Within r2SCAN+rVV10, triclinic C26H10N4Se4 (P-1, #2) is found to have a directional harmonic mean hole mass ⟨1/mh*⟩⁻¹ of 1.831 m0.

monoclinic K4Ag3AuZr2S8 (C2, #5) (+1.6% uniaxial strain along [001]) was studied in PBEsol (remark: doubtful), where its directional harmonic mean hole mass ⟨1/mh*⟩⁻¹ equals 0.758 m0.

vacancy-ordered double perovskite caesium hexachloroplatinate (+0.8% uniaxial strain along [110]) was studied in GLLB-SC (remark: doubtful), where its directional harmonic mean hole mass ⟨1/mh*⟩⁻¹ equals 4.458 m0.

Within PBEsol, Ba2SrCaP2O (Cmme) is found to have a directional harmonic mean hole mass ⟨1/mh*⟩⁻¹ of 0.245 m0 and an energy difference ΔE with respect to the Immm ordered configuration of -7.677 meV per atom.

Within HLE16, orthorhombic Cu2ZnSiS2Se2 (Fmm2, #42) (at 4 GPa) (remark: doubtful) is found to have a directional harmonic mean hole mass ⟨1/mh*⟩⁻¹ of 0.881 m0.

Within LDA, trigonal strontium magnesium selenide Sr2MgSe3 (P-3m1, #164) (on the lattice of Sr2MgS3) is found to have a directional harmonic mean hole mass ⟨1/mh*⟩⁻¹ of 0.340 m0.

monoclinic C2H6Zn (P2_1/c, #14) (at 1 GPa) was studied in rMGGAC (remark: doubtful), where its directional harmonic mean hole mass ⟨1/mh*⟩⁻¹ equals 2.229 m0.

rhombohedral HgMg3S3Te (R3m, #160) was studied in r2SCAN, where its directional harmonic mean hole mass ⟨1/mh*⟩⁻¹ equals 0.282 m0.

triclinic C12H12N2Se2 (P-1, #2) (at 3 GPa) was studied in rVV10 (remark: doubtful), where its directional harmonic mean hole mass ⟨1/mh*⟩⁻¹ equals 1.452 m0.

trigonal sodium lithium vanadium sulfide NaLiV2S4 (P-3m1, #164) was studied in rVV10, where its directional harmonic mean hole mass ⟨1/mh*⟩⁻¹ equals 1.106 m0, its Voigt–Reuss–Hill shear modulus equals 53.11 GPa, its Young's modulus E in the Hill approximation equals 129.8 GPa, its elastic stiffness c11 equals 165.8 GPa and its elastic stiffness c12 equals 46.90 GPa.

rhombohedral MgGeO3 (magnesium metagermanate) (R32, #155) was studied in LMBJ (remark: doubtful), where its directional harmonic mean hole mass ⟨1/mh*⟩⁻¹ equals 3.517 m0.

Within PBEsol+D3(BJ), trigonal calcium silver selenide CaAg2Se2 (P-3m1, #164) is found to have a directional harmonic mean hole mass ⟨1/mh*⟩⁻¹ of 0.225 m0.

monoclinic Zn4SeTe2S (Cm, #8) was studied in optB88-vdW, where its directional harmonic mean hole mass ⟨1/mh*⟩⁻¹ equals 0.264 m0.

triclinic Sn6H16O4P2 (P-1, #2) (-0.75% biaxial strain in the (100) plane) was studied in rVV10 (remark: doubtful: it relaxed to a cell whose proportions differ from the given one's by over 8%), where its directional harmonic mean hole mass ⟨1/mh*⟩⁻¹ equals 1.344 m0, its E_strain equals 0.140 meV per atom and its average of the two in-plane principal stresses (tension taken as positive) equals -0.206 GPa.

Within LDA, monoclinic C3Cl3N3 (C2/c, #15) (at 8 GPa) is found to have a directional harmonic mean hole mass ⟨1/mh*⟩⁻¹ of 1.315 m0.

tetragonal beryllium mercury zinc telluride Be2HgZn2Te5 (I-4m2, #119) was studied in PBEsol, where its directional harmonic mean hole mass ⟨1/mh*⟩⁻¹ equals 0.226 m0, its Voigt–Reuss–Hill shear modulus equals 25.32 GPa, its Young's modulus E in the Hill approximation equals 65.41 GPa, its elastic stiffness c11 equals 90.27 GPa and its elastic stiffness c12 equals 23.91 GPa.

Within r2SCAN+D3(BJ), tetragonal SrCuOF (P4/nmm, #129) (remark: doubtful: the gap is so narrow that the bands may be inverted) is found to have a directional harmonic mean hole mass ⟨1/mh*⟩⁻¹ of 4.854 m0.

orthorhombic Zn2Cd2SSeTe2 (Amm2, #38) (-2.4% biaxial strain in the (001) plane, other dimensions held) was studied in PBEsol+D3(BJ), where its directional harmonic mean hole mass ⟨1/mh*⟩⁻¹ equals 0.196 m0.

orthorhombic Mg3GeS2Se2 (Cmmm, #65) was studied in PBEsol, where its directional harmonic mean hole mass ⟨1/mh*⟩⁻¹ equals 0.440 m0, its Voigt–Reuss–Hill shear modulus equals 44.59 GPa, its Young's modulus E in the Hill approximation equals 110.5 GPa, its optical transition energy (median) equals 4.351 eV and its Poisson's ratio (Voigt–Reuss–Hill average) equals 0.239.

Within PBEsol, rhombohedral AgBC4PN3 (R3m, #160) (-1.2% uniaxial strain along [11-20]) (remark: doubtful) is found to have a directional harmonic mean hole mass ⟨1/mh*⟩⁻¹ of 2.086 m0.

Within HLE17, monoclinic MgCd3SeTe3 (Cm, #8) is found to have a directional harmonic mean hole mass ⟨1/mh*⟩⁻¹ of 0.419 m0.

tetragonal hafnium tin oxide HfSnO4 (P-4m2, #115) was studied in PBEsol, where its directional harmonic mean hole mass ⟨1/mh*⟩⁻¹ equals 1.630 m0.

Within LDA, tetragonal hafnium zirconium oxide Hf3ZrO8 (I-42m, #121) (-1% biaxial strain in the (001) plane) (remark: doubtful) is found to have a directional harmonic mean hole mass ⟨1/mh*⟩⁻¹ of 1.192 m0.

Within r2SCAN, SrPbO3 (Imma) (remark: doubtful) is found to have a directional harmonic mean hole mass ⟨1/mh*⟩⁻¹ of 0.735 m0.